Calculated properties

When the point defect In_Pt in a sheet of platinum telluride PtTe₂ (with 14.3% indium) is calculated with PBE (remark: doubtful), the net spin moment of the cell is 0.228 μB and the largest spin moment on one atom is 0.008 μB. When the (112̄0) rhombohedral sodium chromium selenide NaCrSe₂ surface (space group R3̄m, No. 166) (7.4 Å thick film) is calculated with r²SCAN+rVV10 (remark: doubtful: it includes the strain energy of another functional's geometry), the surface energy is 0.89 J/m². When a sheet of MoSn2S6 (space group R-3) (1 layer) is calculated with PET-OMat-S (machine-learned potential) (remark: doubtful: it includes the strain energy of another functional's geometry), the formation energy is -0.41 eV per atom. We ran PBE on the point defect Sc_Zr in hexagonal intermetallic HfZr (space group P6̄m2, No. 187) (1 in every 18 substituted) and found that its density of states within about 0.4 eV of the Fermi level is 0.993 states/eV per atom. We ran PBEsol+U on MgCdCo4O8 (space group F-43m) (remark: doubtful: it includes the strain energy of another functional's geometry) and found that its energy of mixing from CdCo2O4 and MgCo2O4 in the Fd-3m structure is 14.50 meV/atom. We ran WC on the (010) monoclinic GeN₄Si₂ surface (space group P2₁/m, No. 11) (7.4 Å thick film) and found that its electron affinity is 4.72 eV. We ran PBEsol on the (110) cubic intermetallic CoTi surface (space group Pm3̄m, No. 221) (4.2 Å thick film) (remark: doubtful) and found that its surface energy is 1.98 J/m². We ran PET-MAD-S 1.6 (machine-learned potential) on rhombohedral mercury zinc telluride HgZnTe₂ (space group R3m, No. 160) and found that its volume is 31.9 Å³ per atom. We ran PBE on the (100) tetragonal nickel zirconium phosphide NiZrP₂ surface (space group P4/nmm, No. 129) (5.4 Å thick film) and found that its surface energy is 1.57 J/m². We ran PBEsol on the neutral point defect Laᵢ in rhombohedral lanthanum molybdenum sulfide LaMo₆S₈ (space group R3̄, No. 148) (30-atom cell, chemical potentials of the pure elements) (remark: doubtful: it includes the strain energy of another functional's geometry) and found that its formation energy is -0.53 eV. We ran PET-OMAD-S (machine-learned potential) on the (11-20) surface of CuPt-ordered InAlP2 (space group R3m) (8.1 Å film) and found that its surface energy is 0.80 J/m². When a nanosheet of monoclinic SeTe₃W₂ (space group Pm, No. 6) (1-layer slab) is calculated with optB88-vdW, the formation energy is -0.01 eV per atom. When a (010) film of HfTiSi2 (about 10 Å thick (on the ordered crystal's own axes), with Nb for the outermost Hf) is calculated with PBE, the mean distance to the nearest neighbour is 2.504 Å, the height between the outermost atoms is 9.215 Å and the distance from a replaced site to the nearest atom of the rest of the film is 2.477 Å. We ran LDA on the (100) orthorhombic GeSiTi surface (space group Fdd2, No. 43) (4.9 Å thick film) and found that its work function is 4.88 eV. We ran r2SCAN on the (100) tetragonal iron arsenide Fe₂As surface (space group P4/nmm, No. 129) (8.9 Å thick film) and found that its magnetic moment is 1.64 μB per atom. When the point defect Hg_Au in trigonal intermetallic AuCuSn₂ (space group P3̄m1, No. 164) (with 25% mercury) is calculated with PBE (remark: doubtful: differences from other cells or methods may come from unequal k-meshes, smearings or other settings), the density of states within about 0.4 eV of the Fermi level is 0.360 states/eV per atom.